First-principles data

Formula; Space group; Functional; Formation energy [eV/atom]
InTl₂NaF₆; Fm3̄m, cubic; r²SCAN; -2.55